formula, case, method, distance from the Ge solute to the nearest Rh atom [Å], Bader charge of the Ge solute [e], Voronoi volume of the Ge solute [Å3]
Ge-doped Rh Σ5 (210)[001] symmetric tilt grain boundary (fcc), "most favorable segregation site, 1 solute per 0.81 nm²", r²SCAN, 2.35, 0.49, 14.1